formula, space group, method, result
La2ScZrP4, P2/m, r2SCAN meta-GGA, minimum zirconium–phosphorus bond distance d_min 2.71 Å; minimum scandium–phosphorus bond distance d_min 2.72 Å; minimum lanthanum–phosphorus bond distance d_min 2.95 Å
europium bismuth vanadium oxide (Eu₃BiV₄O₁₆), "C222, no. 21", r2SCAN meta-GGA, minimum vanadium–oxygen bond distance d_min 1.71 Å; minimum europium–oxygen bond distance d_min 2.36 Å; minimum bismuth–oxygen bond distance d_min 2.39 Å
C36 TaZn2, P63/mmc, r2SCAN meta-GGA, shortest Zn–Zn distance 2.41 Å; minimum tantalum–zinc bond distance d_min 2.90 Å
potassium silver protactinium selenide (KAgPaSe₃), "Cmcm, no. 63", r2SCAN+rVV10, minimum silver–selenium bond distance d_min 2.60 Å; minimum protactinium–selenium bond distance d_min 2.89 Å; minimum potassium–selenium bond distance d_min 3.29 Å
NH4Li(NH3)4PNH2S3·NH3, P-1, r2SCAN+rVV10, minimum nitrogen–hydrogen bond distance d_min 1.01 Å; minimum phosphorus–nitrogen bond distance d_min 1.70 Å; minimum phosphorus–sulfur bond distance d_min 2.01 Å; minimum lithium–nitrogen bond distance d_min 2.05 Å
Ni14IrGa, Amm2, r2SCAN meta-GGA, shortest Ni–Ni distance 2.45 Å; minimum iridium–gallium bond distance d_min 2.49 Å
intermetallic NbPt₆In, "P4/mmm, no. 123", r2SCAN meta-GGA, minimum niobium–platinum bond distance d_min 2.76 Å; shortest Pt–Pt distance 2.76 Å; minimum platinum–indium bond distance d_min 2.83 Å
Ti₅B₂Sb, "I4/mcm, no. 140", r2SCAN meta-GGA, shortest B–B distance 1.95 Å; minimum titanium–boron bond distance d_min 2.34 Å; minimum titanium–antimony bond distance d_min 2.76 Å
intermetallic Nb₆RhAl, "Pm3̄, no. 200", r2SCAN meta-GGA, shortest Nb–Nb distance 2.55 Å; minimum niobium–rhodium bond distance d_min 2.88 Å; minimum niobium–aluminum bond distance d_min 2.89 Å
dysprosium thulium silver selenide (DyTmAg₂Se₄), "Cmm2, no. 35", r2SCAN meta-GGA, minimum silver–selenium bond distance d_min 2.70 Å; minimum thulium–selenium bond distance d_min 2.82 Å; minimum dysprosium–selenium bond distance d_min 2.85 Å
Pd5Sb, Cmmm, r2SCAN meta-GGA, minimum palladium–antimony bond distance d_min 2.75 Å; shortest Pd–Pd distance 2.76 Å
cerium tantalum nitride (Ce₃Ta₂N₆), "I4/mmm, no. 139", r2SCAN meta-GGA, minimum tantalum–nitrogen bond distance d_min 1.95 Å; minimum cerium–nitrogen bond distance d_min 2.36 Å
CuMnOsO6, P-31c, r2SCAN+U, minimum manganese–oxygen bond distance d_min 1.90 Å; minimum osmium–oxygen bond distance d_min 1.91 Å; minimum copper–oxygen bond distance d_min 2.08 Å
lead mercury oxide (Pb₃HgO₃), "R3̄, no. 148", r2SCAN+rVV10, minimum lead–oxygen bond distance d_min 2.21 Å; minimum lead–mercury bond distance d_min 3.43 Å
SrCaZnAl, F-43m, r2SCAN meta-GGA, minimum calcium–zinc bond distance d_min 3.31 Å; minimum strontium–aluminum bond distance d_min 3.31 Å; minimum strontium–zinc bond distance d_min 3.31 Å
intermetallic Ag₂Au₄Ga, "Cmmm, no. 65", r2SCAN meta-GGA, minimum gold–gallium bond distance d_min 2.62 Å; minimum silver–gold bond distance d_min 2.82 Å
InBF4, Pmn21, r2SCAN meta-GGA, minimum boron–fluorine bond distance d_min 1.40 Å; minimum indium–fluorine bond distance d_min 2.49 Å
beryllium vanadium oxide (BeV₂O₆), "C2/c, no. 15", r2SCAN meta-GGA, minimum beryllium–oxygen bond distance d_min 1.62 Å; minimum vanadium–oxygen bond distance d_min 1.65 Å
ordered Hf₀.₅Zr₀.₅TiAs, "I4mm, no. 107", r2SCAN meta-GGA, shortest Ti–Ti distance 2.66 Å; minimum titanium–arsenic bond distance d_min 2.69 Å; minimum hafnium–arsenic bond distance d_min 2.76 Å; minimum zirconium–arsenic bond distance d_min 2.76 Å
Ba2WN3, P-1, r2SCAN meta-GGA, minimum tungsten–nitrogen bond distance d_min 1.83 Å; minimum barium–nitrogen bond distance d_min 2.76 Å
intermetallic ScFe₄Zn₈, "I4/mmm, no. 139", r2SCAN meta-GGA, minimum iron–zinc bond distance d_min 2.50 Å; minimum scandium–zinc bond distance d_min 2.89 Å
praseodymium silver antimonide (PrAgSb₂), "P4/nmm, no. 129", r2SCAN+rVV10, minimum silver–antimony bond distance d_min 2.86 Å; shortest Sb–Sb distance 3.08 Å; minimum praseodymium–antimony bond distance d_min 3.24 Å
lithium silver calcium bromide (LiAg₂CaBr₆), "P1̄, no. 2", r2SCAN+rVV10, minimum silver–bromine bond distance d_min 2.66 Å; minimum lithium–bromine bond distance d_min 2.68 Å; minimum calcium–bromine bond distance d_min 2.85 Å
cesium rubidium plutonium fluoride (Cs₂RbPu₃F₁₂), "R3̄m, no. 166", r2SCAN+U, minimum plutonium–fluorine bond distance d_min 2.22 Å; minimum cesium–fluorine bond distance d_min 2.87 Å; minimum rubidium–fluorine bond distance d_min 3.07 Å
intermetallic ScMgPdAu, "F4̄3m, no. 216", r2SCAN meta-GGA, minimum magnesium–palladium bond distance d_min 2.84 Å; minimum scandium–gold bond distance d_min 2.84 Å
GaHf₄C₂Sb, "P6̄m2, no. 187", r2SCAN meta-GGA, minimum hafnium–carbon bond distance d_min 2.28 Å; minimum hafnium–gallium bond distance d_min 2.93 Å; minimum hafnium–antimony bond distance d_min 2.99 Å
intermetallic Mg₃Al, "I4/mmm, no. 139", r2SCAN meta-GGA, minimum magnesium–aluminum bond distance d_min 3.08 Å; shortest Mg–Mg distance 3.08 Å
C₁₈H₂₄FeN₁₄O₆, "R3̄, no. 148", r2SCAN+rVV10, minimum nitrogen–hydrogen bond distance d_min 1.03 Å; minimum carbon–hydrogen bond distance d_min 1.08 Å; minimum oxygen–nitrogen bond distance d_min 1.25 Å; minimum carbon–nitrogen bond distance d_min 1.33 Å; minimum iron–nitrogen bond distance d_min 1.99 Å
CaHf7O15, P-1, r2SCAN meta-GGA, minimum hafnium–oxygen bond distance d_min 2.00 Å; minimum calcium–oxygen bond distance d_min 2.28 Å
Cs₃PCl₇, "P4/mbm, no. 127", r2SCAN+rVV10, minimum phosphorus–chlorine bond distance d_min 2.27 Å; minimum cesium–chlorine bond distance d_min 3.42 Å
C₁₅H₆BrNO₃, "P1̄, no. 2", r2SCAN+rVV10, minimum hydrogen–oxygen bond distance d_min 1.00 Å; minimum carbon–hydrogen bond distance d_min 1.08 Å; minimum carbon–nitrogen bond distance d_min 1.16 Å; minimum carbon–oxygen bond distance d_min 1.22 Å; shortest C–C distance 1.37 Å; minimum carbon–bromine bond distance d_min 1.88 Å
La3Ni2Ge7, Cmmm, r2SCAN meta-GGA, minimum nickel–germanium bond distance d_min 2.37 Å; minimum lanthanum–germanium bond distance d_min 3.05 Å